crystal  symmetry  system  functional  largest shift of a host atom [Å]
CrSiTe3 (chromium silicon telluride)  R-3, #148  neutral point defect C_i, calculated in a cell of 30 atoms  rev-vdW-DF2  0.567
beta-germanium(IV) nitride  -  neutral point defect Cu_i, calculated in a cell of 28 atoms  PBE  0.393
B2AlAsSb2  P3m1, #156  neutral point defect Sb_As, calculated in a cell of 24 atoms  PBEsol  0.148
Ba3HfSn2O9  P4/mmm, #123  neutral point defect H_i, calculated in a cell of 30 atoms  r2SCAN  0.302
MoN (molybdenum mononitride)  P3m1, #156  neutral point defect O_i, calculated in a cell of 36 atoms  PBEsol  0.400
Al2NP  R3m, #160  neutral point defect N_i, calculated in a cell of 28 atoms  PBEsol  0.776
Zr3O  P6_322, #182  neutral point defect O_i, calculated in a cell of 24 atoms  PBEsol  0.028
MgHgSeTe  P3m1, #156  neutral point defect O_i, calculated in a cell of 36 atoms  PBEsol  1.027
Mg3Cu3As4  P-43m, #215  neutral point defect Mg_i, calculated in a cell of 40 atoms  PBE  2.608
ZrSeF2  P4/mmm, #123  neutral point defect Se_i, calculated in a cell of 32 atoms  PBEsol  1.363
InGa4N5  I-4, #82  neutral point defect He_i, calculated in a cell of 30 atoms  r2SCAN  0.046
Li3PS2Se2  P-421m  neutral S vacancy, 32-atom cell  PBE  0.708
AgAlTe2  R-3m  neutral Li interstitial, 28-atom cell  PBEsol  0.194
Ga4SeS3  P3m1, #156  neutral point defect Ga_i, calculated in a cell of 32 atoms  PBE+D3(BJ)  0.260
MgZn3Te4  I-42m, #121  neutral point defect Zn_i, calculated in a cell of 32 atoms  PBEsol  0.088
ScTe (scandium monotelluride)  P6_3/mmc, #194  neutral point defect Sc_i, calculated in a cell of 32 atoms  r2SCAN  0.298